Computed values

We ran GAM on BeTe (space group F-43m) (-1.2% uniaxial strain along [110]) and found that its V/N is 23 Å³ per atom.
When Al₃Mo₂ (space group I4/mmm, no. 139) (-1.2% biaxial strain in the (001) plane) is calculated with OFR2, the V/N is 15 Å³ per atom.